orthorhombic Mg-Ag compound Mg3Ag5 (Cmmm)
functional: r²SCAN
density: 7.19 g/cm^3
energy relative to competing phases: 17 meV per atom
cohesive energy: 2.59 eV/atom
DOS(EF): 0.29 per eV per atom

orthorhombic magnesium zinc sulfide Mg3ZnS4 (Pmn21)
functional: r²SCAN
density: 2.53 g/cm^3
energy relative to competing phases: 24 meV per atom
cohesive energy: 3.77 eV/atom

orthorhombic AlCdSbS (Pmn21)
functional: r²SCAN
density: 4.48 g/cm^3
energy relative to competing phases: 21 meV per atom
cohesive energy: 3.12 eV/atom

monoclinic BiSb3O9 (P21/m)
functional: r2SCAN+rVV10
density: 7.29 g/cm^3
energy relative to competing phases: 8 meV per atom
cohesive energy: 4.34 eV/atom